DFT results

* BiZr<sub>3</sub> (space group P4/mmm, tetragonal): r2SCAN mean Bader charge (Zr) 0.51 e, mean Bader charge (Bi) -1.52 e
* C<sub>14</sub>H<sub>9</sub>BrN<sub>2</sub>O<sub>2</sub> (space group P2<sub>1</sub>, monoclinic): r2SCAN+rVV10 nearest neighbours (H–O) 0.99 Å, nearest neighbours (C–H) 1.08 Å, nearest neighbours (C–N) 1.31 Å, nearest neighbours (C–O) 1.34 Å, nearest neighbours (C–C) 1.38 Å, nearest neighbours (C–Br) 1.90 Å
* Rb2Pt2RhS4 (space group Fmmm): r2SCAN+rVV10 sizes of spin moments (with spin-orbit coupling, Rh) 0.55 μB
* AuPt<sub>3</sub> (space group R-3m, rhombohedral): r2SCAN elastic constant (C11) 342 GPa, elastic constant (C12) 199 GPa, elastic constant (C13) 188 GPa, elastic constant (C33) 311 GPa, elastic constant (C44) 29.8 GPa, elastic constant (C14) 9.9 GPa
* ScHo<sub>2</sub>Cs<sub>3</sub>Te<sub>6</sub> (space group C2/m, monoclinic): r2SCAN+rVV10 (remark: 4f levels left out) calculated band gap 1.35 eV
* SrAsS<sub>3</sub> (space group P2<sub>1</sub>/c, monoclinic): HSE06 calculated least direct gap 3.34 eV, calculated band gap with spin-orbit coupling 3.19 eV
* Rh<sub>2</sub>S<sub>3</sub> (space group R-3, rhombohedral): r2SCAN shifted to the HSE06 gap refractive index at 589 nm (across c) 4.21, refractive index at 589 nm (along c) 3.40
* ZnMn2O4 (space group Cm): HSE06 calculated band gap 2.00 eV [observed: ZnMn2O4 (spinel, I41/amd): band gap 1.7 eV (p-type)]